Simulation summary

| compound | space group | functional | magnetization M [μB/atom] |
|---|---|---|---|
| F3 Mn1 | Pm-3m | DFT (r2SCAN) | 1.00 |